Calculated properties

crystal; symmetry; case; method; result
CoNiGeSi; P2₁; (001) surface, thickness t = 4.5 Å; PBE; work function 4.4 eV
CuAg3Br4; P-43m; -; AM05; "hole mass (harmonic mean over directions) 0.717 m_e; shear modulus (Hill average) 4.05 GPa; Young's modulus (Hill average) 11.68 GPa; highest zone-centre vibration of the computed cell 153.3 cm⁻¹; energy of mixing from AgBr and CuBr in the F-43m structure 3.834 meV/atom; Poisson's ratio (Hill average) 0.443"
SnGe₄C; Cm; -; PBE+D3(BJ); density of states within about 0.4 eV of the Fermi level 0.138 states/eV per atom
ZnCr₂S₄; I4₁/amd; -; r2SCAN; largest spin moment on one atom 2.770 μB
BP; -; slab cut parallel to the (110) plane, ~11 Å thick; PBE; electron affinity 5.3 eV
Hf₃Ni₂Si₃; Cmcm; neutral hafnium self-interstitial (Hfᵢ), 48-atom simulation cell; LDA; largest shift of a host atom 2.638 Å
L10 CuNi; P4/mmm; (110) surface, 12.2 Å film; r2SCAN; work function 4.9 eV
Al₅GaAs₄Sb₂; Cm; -; r2SCAN; energy of formation -0.5 eV/atom